{"formula": "Mo4Ru5Ag", "sg": "C2/m", "xc": "PBEsol", "V/N [A^3/atom]": 14.4}
{"formula": "PdBaO3", "sg": "P63mc", "case": "in the unit cell of CaPdO3", "xc": "HSE06", "remark": "doubtful", "direction-averaged hole mass mh (harmonic mean) [m_0]": 1.819}